{"compound": "Mg2SnZn3S3Se3", "space_group": "P31m", "system": "As substituting for Se, 1 in 9", "method": "DFT-PBE", "lattice constant a [Å]": 7.000, "lattice constant c [Å]": 6.994, "mean distance from the doped site to its 4 nearest neighbours [Å]": 2.529, "change in volume per atom [%]": -0.560}
{"compound": "ordered Ga0.75Al0.25N", "space_group": "P3m1", "method": "DFT-PBEsol", "lattice constant a [Å]": 3.164, "lattice constant c [Å]": 10.28, "density [g/cm³]": 5.445, "mean distance to the nearest neighbour [Å]": 1.924, "shortest distance between two atoms [Å]": 1.896}